Calculated properties

compound; system; method; remark; result
reaction Ru(CH3C(O)CHC(CH2)O)(acac)(CO)2* → Ru(acac)(CO)2* + CH3C(O)CHC(CH2)O* on Ru(10-11); acac: acetylacetonate; harmonic transition-state theory on rev-vdW-DF2; "this method missed its lab check on barriers; close to its periodic image, so may depend on the cell's size"; "log₁₀ of the forward rate constant kf (s⁻¹) at 200 °C 6.6; log₁₀ of the forward rate constant kf (s⁻¹) at 300 °C 7.5; log₁₀ of the forward rate constant kf (s⁻¹) at 400 °C 8.1; log10 of the site-normalized backward rate constant in s⁻¹ at unit coverages, 300 °C -0.8"
surface reaction SiHCl3_ads → SiHCl2_ads + Cl_ads on single-crystal Mo(110); -; harmonic transition-state theory on optB88-vdW//rev-vdW-DF2; "the same calculation in rev-vdW-DF2 missed its lab check on barriers; the path may rise further; it probably has a faster way to split; only an estimate, as no saddle converged; further bonds break past the saddle"; "log₁₀ of the forward rate constant kf (s⁻¹) at 200 °C 11.0; log₁₀ of the forward rate constant kf (s⁻¹) at 300 °C 11.2; log₁₀ of the forward rate constant kf (s⁻¹) at 400 °C 11.4; log10 of the site-normalized backward rate constant in s⁻¹ at unit coverages, 300 °C -12.4; log10 of the probability of reaction per surface impingement from the gas at 300 °C -0.1"